| compound | symmetry | system | functional | remark | result | experimental value |
|---|---|---|---|---|---|---|
| InAl3N3P | Pm | - | r²SCANh | - | computed min. direct gap 0.796 eV | - |
| NbO2 | P42/mnm, No. 136 | on the lattice of TiO2 | TASK | - | DOS within ~0.2 eV of EF 0.580 states/eV per atom | - |
| Sr2CuO4 | I4/mmm, No. 139 | - | r2SCAN meta-GGA | without LO-TO splitting | ω_max(Γ) 554 cm-1 | - |
| alpha-Sr2VO4 | I4/mmm | +2% biaxial strain in the (001) plane | r²SCAN+rVV10 | - | DOS within ~0.2 eV of EF 0.396 states/eV per atom; spin polarization around the Fermi energy 99.37 %; maximum atom-resolved spin moment 0.996 Bohr magnetons | - |
| CsYIn2I4Br2 | P1, No. 1 | - | DFT (PBEsol) | - | computed VBM–CBM gap 2.24 eV | - |
| GeSbF5 | C2/c, No. 15 | - | r2SCAN meta-GGA | - | E_f -2.21 eV/atom | - |
| TiTeHI | R3m, No. 160 | - | HSE06+D3 | - | lowest ω_opt(Γ) (< 0 if imaginary) 95.31 cm-1 | - |
| InGa2AsBi2 | I-4m2, No. 119 | - | DFT (PBEsol) | - | V/N 30.4 Å³ per atom | - |
| ordered Zn0.5Hg0.5S | I-42d, No. 122 | - | HSE06 hybrid DFT | - | E_f -0.60 eV/atom | - |
| Cd3HgMn2Te6 | P3m1, No. 156 | on the lattice of Cd3HgZn2Te6 | DFT (PBEsol) | - | lowest ω_opt(Γ) (< 0 if imaginary) 15.73 cm-1 | - |
| FeCoB2 | Imm2, No. 44 | on the lattice of FeRuB2 | HISS | - | DOS within ~0.2 eV of EF 0.156 states/eV per atom; spin polarization around the Fermi energy 87.48 %; maximum atom-resolved spin moment 2.230 Bohr magnetons | - |
| RbAu2PTe4 | I222, No. 23 | - | r2SCAN meta-GGA | without LO-TO splitting | ω_max(Γ) 350 cm-1 | - |
| ZnSc2O | R3m, No. 160 | - | mBEEF | doubtful: it includes the strain energy of another functional's geometry | E_f -1.57 eV/atom | - |
| ordered SiS0.5Se1.5 | C2, No. 5 | - | r²SCAN+D3(BJ)-ATM | - | V/N 24.7 Å³ per atom | - |
| MgZrAuZn | F-43m, No. 216 | on the lattice of MgZrAuAg | HSE06 hybrid DFT | - | computed VBM–CBM gap 0.00 eV | - |
| SnSe | I4/m, No. 87 | - | DFT-LDA | - | E_f -0.30 eV/atom | SnSe (Pnma): formation enthalpy = -92 kJ/mol (298 K) |
| MgGa2SnN4 | I-42m, No. 121 | - | r2SCAN meta-GGA | - | cell length a 4.643 Å; c 9.333 Å; density 5.589 g/cm^3; average nearest-neighbour interatomic distance 1.992 Å | - |
| AgCuZn2 | Pmmn | - | r2SCAN meta-GGA | - | e-ph coupling constant 0.410; electron MFP at 300 K 13.61 nm | - |
| MgHg2BeZn2S6 | Cm | - | r²SCAN+rVV10 | - | V/N 20.7 Å³ per atom | - |
| CClN | Pmmn, No. 59 | at 6 GPa | HISS | - | computed min. direct gap 7.686 eV | - |
| β-GaS | - | +2% uniaxial strain along [11-20] | MS-B86bl | - | computed min. direct gap 1.950 eV | unstrained GaS (hexagonal, P63/mmc): smallest direct gap = 3.05 eV |
| InB3P2Sb2 | C2, No. 5 | - | r2SCAN meta-GGA | without LO-TO splitting | ω_max(Γ) 665 cm-1 | - |
| CaAg4P2 | Cmmm | - | PET-MAD-S 1.6 (machine-learned potential) | - | lowest ω_opt(Γ) (< 0 if imaginary) 67.62 cm-1 | - |
| Tl2O2ClI | Pmm2, No. 25 | - | vdW-DF2 | - | V/N 26.3 Å³ per atom | - |
| NbWMo4 | P3m1, No. 156 | - | PET-MAD-S 1.6 (machine-learned potential) | - | elastic modulus C44 89.82 GPa; VRH Poisson's ratio 0.294; longitudinal wave speed cL in a polycrystal 5.067 km s⁻¹; polycrystalline shear wave velocity 2.736 km s⁻¹; Debye characteristic temperature from elastic data 359.9 K | - |
| TaS2 | R-3m | - | r²SCAN+D3(BJ) | - | lowest ω_opt(Γ) (< 0 if imaginary) 223.6 cm-1 | - |
| ordered PbSe0.25Te0.75 | P4/mmm, No. 123 | -3% biaxial strain in the (110) plane | HSE06 hybrid DFT | - | computed VBM–CBM gap 0.55 eV | - |
| TiMoSi3C5 | P3m1, No. 156 | +2% biaxial strain in the (0001) plane, other dimensions held | DFT (PBEsol) | without LO-TO splitting | ω_max(Γ) 778 cm-1 | - |
| Ba2SnPb3O6 | P1, No. 1 | - | MACE-MPA-0 (machine-learned potential) | - | V/N 22.9 Å³ per atom | - |
| Cs2SrF4 | I4/mmm, No. 139 | +0.5% biaxial strain in the (001) plane | DFT (PBEsol) | - | mean clamped-ion dielectric constant 2.278; mean long-wavelength refractive index 1.509; extraordinary minus ordinary refractive index 0.021 | - |
| AgGeSeS2 | C2/m, No. 12 | -1.5% biaxial strain in the (001) plane | HSE12s | - | computed VBM–CBM gap 0.00 eV | - |
| MnV3Se8 | P-3m1, No. 164 | - | r²SCAN+rVV10 | - | E_f -0.81 eV/atom | - |